First-principles data

ωB97M-V/SMD//B3LYP-D4 run on Hf-O bond breaking by OH⁻(aq) in HfO₂ modeled as a Hf(OH)₃-OHf(OH)₃ cluster, 6 further explicit waters, etchant at 1 mol/L, hydrolysis (remark: this method missed its lab check; includes the metal's uptake of water; the metal may hold too few waters; forms with a further bridge, which can be much lower, were left out) finished: ΔEel(separated reactants → reactant complex) = -250.8 kJ mol⁻¹, ZPE-uncorrected electronic energy of the Hf–O scission saddle point relative to the separated-reactant limit = -200.6 kJ mol⁻¹, electronic energy ΔE of the product complex referenced to the free reactants = -218.6 kJ mol⁻¹
RPBE run on Cu diffusion along the coincident-site Ir(111)/SiO₂(0001) heterointerface (O-terminated α-quartz SiO₂), matched at 13:4 surface cells, rotated by 13.9°, SiO2 strained by -0.4% and -0.4% (remark: the same calculation in r2SCAN missed its lab check; an idealized interface) finished: segregation energy from the energetically most favorable site in bulk iridium (negative if exothermic) = -1.09 eV
HSE06 on r2SCAN geometries run on amorphous Ga-Zn-O with Ga:Zn = 1:5, O atom (bonded to 4 Zn; 1.68 Å from the defect) at interstitial H (charge +1; as a hydroxyl; nearest metals Zn at 2.3 Å, Zn at 2.4 Å, Zn at 2.4 Å, Ga at 2.6 Å and Zn at 3.1 Å) (remark: such values missed their lab check; a learned potential made the glass; includes a lasting rearrangement of the glass) finished: C_Q(¹⁷O) = 3.17 MHz
rev-vdW-DF2//r2SCAN+rVV10 run on α-cristobalite SiO₂(101) surface with 4.9 single silanol groups/nm², reaction O-SnCl3* + H2O → O-SnCl2(OH)* + HCl (co-reactant's ligand exchange; following O-H* + SnCl4 → O-SnCl3* + HCl; the grafted Sn is bonded to one O of the surface), 1.63 nm² cell (remark: r2SCAN+rVV10 missed its lab check on barriers) finished: E_act (adsorbed reactants → TS) = 0.91 eV, relative energy of the TS (separated reactants = 0) = -0.06 eV, reverse activation barrier Ea,r with respect to the adsorbed products = 0.08 eV, overall energy barrier including desorption (largest rise from any state to a subsequent one) = 1.30 eV
r2SCAN ΔSCF on r2SCAN+rVV10 geometries run on bare GaN (101̄0) substrate, surface Ga atom (bonded to 4 N, and to Al of the adsorbate; 1.1 Å below the adsorbate-free surface's top heavy atom) beside reacted AlEt3 (split into C2H5Al (on Ga and N) and 2 × C2H5 (on Ga)), coverage 1.01 per nm² (remark: its lab check passed, but had no case like this; other products may be lower) finished: Ga 2p3/2 CLS relative to the substrate component = 0.21 eV, Ga 2p3/2 BE shift from the substrate line (initial-state part only) = 0.25 eV, final-state term of ΔEB(Ga 2p3/2) relative to the substrate peak = -0.04 eV
r2SCAN on HSE06 geometries run on diamond cubic silicon, Se-S pair (Se_Si–S_Si), charge +1, spin 1/2, about C3v symmetry, nucleus: Si with 4 Si at 2.35 to 2.36 Å, 3.86 Å from the atom with the most spin, mean of 3 alike (remark: probably depends on the cell's size; sensitive to the k-mesh) finished: ∫(ρ↑ − ρ↓) dV over the atom's Voronoi cell = 0.006 electrons
DFT (r2SCAN) run on monoclinic hafnium oxide, O-H pair (Oᵢ–Hᵢ), net spin 0 μB at charge +1 and 1 μB at charge 0, in a metastable form at charge 0 (remark: one charge is never the lowest (negative U)) finished: generalized coordinate change ΔQ, charge states +1/0 = 4.64 amu^½ Å, max. atomic displacement, +1/0 = 0.46 Å
r2SCAN-D4//ωB97X-D3(BJ) run on an intermediate of the gas-phase insertion TiF4 + GeH2 → Ti(GeH2F)F3, singlet, with both the old and the new bonds, off the path (remark: not checked against measurements) finished: H(298 K) − ΣH(free reactants, 298 K) = -75.6 kJ mol⁻¹
RPBE//r2SCAN+rVV10 run on initially bare Al(100), after adsorbing 12.6 S per nm², reaction S(g) → S(surface), 1.27 nm² cell (remark: r2SCAN+rVV10 missed its lab check; a rebuilt layer, which a real surface needn't reach) finished: mean ΔE_rxn from zero up to this coverage = -4.46 eV
ωB97X-D3(BJ) run on the gas-phase reaction CoCp(CO)2 + SiH(OSiH3)3 → CoH(CO)2 + Si(OSiH3)3(cyclo[CHCHCHCHCH]), second reactant: a molecular model of a hydride; surface modeled: silica finished: Co–C bond distance (reacting bond, first reactant) = 2.06 Å, Co-C Mayer BO (reacting bond, reactant 1) = 2.08, Hirshfeld charge of Co in the first reactant = 0.00 e, r(Si-H) for the reacting bond of reactant 2 = 1.47 Å, BO_Mayer(Si–H) of the reacting bond in reactant 2 = 0.97, q_Hirshfeld(Si) at the reaction site in reactant 2 = 0.56 e
G0W0 from r2SCAN + r2SCAN relaxation energies run on ceria (CeO₂) (Fm3̄m), substitutional Ir impurity at the Ce site (Ir_Ce) (remark: spin-orbit coupling matters here, and is left out; less sure for a partly filled d or f shell; r2SCAN misplaces the host's 4f levels; a charge may not be stable; the host's gap may be too narrow; not converged with the cell's size; not checked against measurements) finished: ε(+/2+) − Ev = 0.89 eV
LAK on r2SCAN geometries run on amorphous In-Ga-Zn oxide (In:Ga:Zn = 1:1:2), O atom (bonded to 1 In and 3 Zn at 1.90 to 2.58 Å), defect-free, quenched sample 7 (remark: such values missed their lab check; a learned potential made the glass) finished: C_Q(¹⁷O) = 1.57 MHz
rev-vdW-DF2 run on pristine (001) surface of β-Mo₂N, ordered monolayer of the phosphonic acid C12H27O3P (R-PO(OH)2 → RPO3H* + ½ H2, R = dodecyl), 3.69 molecules per nm², 2 per cell (remark: this kind of calculation missed its lab check; r2SCAN+rVV10's magnetism here may be an artefact; such changes were mostly too negative; protons moved, so the layer isn't quite the equation's product) finished: overlayer-induced change in work function ΔW = -1.18 eV
PBEsol on HSE06 geometries run on hafnon (hafnium silicate), vacancy-F pair (v_O–F_O), charge -2, spin 1/2, about Cs symmetry, nucleus: Si with 4 O at 1.64 to 1.70 Å, 2.74 Å from the atom with the most spin (remark: the isotropic part lacks core polarization) finished: Si-29 contact hyperfine constant = 7.07 MHz, axial component b of the ²⁹Si hyperfine tensor (A∥ = a + 2b) = 0.57 MHz
transition-state theory with Eckart tunneling on PW6B95-D3(BJ)//ωB97X-D3(BJ) run on reaction of Hf(CH₃O)₂Cl₂ with CH₃OH to form Hf(CH₃O)₃Cl and HCl in the gas phase (remark: the same calculation in ωB97M-V missed its lab check on rates) finished: log₁₀ of the second-order rate constant (cm³ molecule⁻¹ s⁻¹) in the infinite-pressure limit at 100 °C = -16.7, log₁₀ of the second-order rate constant (cm³ molecule⁻¹ s⁻¹) in the infinite-pressure limit at 200 °C = -16.3, log₁₀ of the second-order rate constant (cm³ molecule⁻¹ s⁻¹) in the infinite-pressure limit at 300 °C = -15.9, log₁₀ of the second-order rate constant (cm³ molecule⁻¹ s⁻¹) in the infinite-pressure limit at 400 °C = -15.7
ωB97M-V//ωB97X-D3(BJ) run on the gas-phase protolysis Si(CH3)4 + CH3OH → Si(CH3)3(OCH3) + CH4 finished: heat of reaction ΔH at 298 K = -109.0 kJ mol⁻¹, reaction Gibbs free energy (T = 100 °C, p = 1 bar) = -107.8 kJ mol⁻¹, reaction Gibbs free energy (T = 200 °C, p = 1 bar) = -106.8 kJ mol⁻¹, reaction Gibbs free energy (T = 300 °C, p = 1 bar) = -105.7 kJ mol⁻¹, reaction Gibbs free energy (T = 400 °C, p = 1 bar) = -104.4 kJ mol⁻¹
RPBE-D3//r2SCAN+rVV10 run on HfCp(NMe2)3 adsorbed on bare β-Si3N4(0001), coverage 0.67 per nm², intact (remark: not checked against measurements; partly dissociated, with a bond stretched by over 18%; the surface is metastable, as it has a lower form; at best metastable, as a reacted form is lower in r2SCAN+rVV10) finished: E_ads (negative for stable adsorption) = -4.98 eV
DFT (r2SCAN) run on cubic MgZn₇Se₈ (F4̄3m), As at an interstitial site (Asᵢ), an ordered alloy (remark: the guest may have taken a host atom's site) finished: nearest-neighbour As–Se distance, charge state +3 = 2.41 Å
harmonic transition-state theory on RPBE//rev-vdW-DF2 run on reaction Ir(C2H4)2(Cp)* → Ir(cyclo[CCHCHCHCH])(C2H4)2* + H* on Ir(111) precovered with 5.0 O per nm², 1.61 nm² cell (remark: the barrier may be too low, as DFT didn't follow the whole path; no saddle, as the path falls straight to the products; may be too fast, as any rise to the separated fragments isn't counted; the reactant is unbound in this method, so this means little) finished: base-10 logarithm of the forward reaction rate constant in s⁻¹ at 200 °C = 6.6, base-10 logarithm of the forward reaction rate constant in s⁻¹ at 300 °C = 7.6, base-10 logarithm of the forward reaction rate constant in s⁻¹ at 400 °C = 8.3
hybrid DFT (HSE06) run on an O vacancy near the interface of SiO2 on the polar faces of 4H-SiC (model 3), 4.4 Å into the amorphous SiO2 from interface 2, the C face, (000-1), of 4H-SiC against SiO2, at a site bonded to 2 Si (remark: one site in one model; one charge is only metastable; this method missed its lab check) finished: thermodynamic transition level ε(+1/0) relative to the valence band maximum of amorphous SiO₂ = 1.04 eV, energy from the +1/0 transition level up to the amorphous SiO₂ CBM = 6.43 eV
HSE06 on r2SCAN geometries run on InGaZnO₄ (amorphous, low density, 5.24 g/cm³), In atom (neighbours O at 2.07, 2.08 and 2.15 Å; nearest metal Ga at 2.93 Å; 1.99 Å from the defect) with the most spin in its sphere at an O vacancy with one H 2.5 Å away (charge 0; as H on metal; the missing O was bonded to 1 In, 1 Ga and 1 Zn; the metals nearest to the vacant site are In at 2.0 Å, Zn at 2.2 Å, In at 2.6 Å, Ga at 3.1 Å and Zn at 3.1 Å) (remark: a learned potential made the glass; this form is never the stable one in HSE06) finished: s-orbital spin population in the atom's PAW sphere = 0.153 electrons, on-site p spin magnetisation within the PAW radius = 0.119 electrons, d contribution to the atomic spin moment inside the PAW sphere = 0.001 electrons
r2SCAN+rVV10 run on W(CO)₆ on fluorinated r-TiO₂(110) with terminal and bridging F densities of 5.2 and 5.2 nm⁻², coverage 0.87 per nm², intact (remark: the gap nearly closes, so it's sensitive to the cell and method; the surface is metastable, as it has a lower form) finished: surface distortion energy = 0.01 eV, adsorbate preparation energy = 0.01 eV, adsorbate-slab interaction energy, excluding deformation energies = -0.52 eV, nonlocal dispersion contribution to the adsorption energy = -0.35 eV
r2SCAN-D4//ωB97X-D3(BJ) run on reactant adduct in the vapor-phase protolysis step W(CH₃)₆ + N₂H₄ → W(NH₂NH)(CH₃)₅ + CH₄, singlet (remark: not checked against measurements) finished: H(298 K) − ΣH(free reactants, 298 K) = -43.4 kJ mol⁻¹
r2SCAN ΔSCF on r2SCAN+rVV10 geometries run on hydroxyl-terminated monoclinic ZrO₂ (1̄11) (terminal OH: 2.3 nm⁻², bridging OH: 2.3 nm⁻², H₂O: 2.3 nm⁻²), Zn atom (in C2H5Zn; bonded to C, and to 3 O of the surface) of the adsorbed product of the step O-H* + ZnEt2 → O-ZnEt* + C2H6, coverage 0.75 per nm² (remark: not checked against measurements; the product may have lower forms) finished: Zn 2p3/2 CLS relative to Zn with 2 C neighbors in gaseous Zn(C2H5)2 = -2.28 eV, initial-state part of the Zn 2p3/2 shift (relative to Zn bonded to 2 C in gaseous ZnEt2) = -1.28 eV, final-state (screening) part of the Zn 2p3/2 shift (relative to Zn bonded to 2 C in gaseous ZnEt2) = -1.00 eV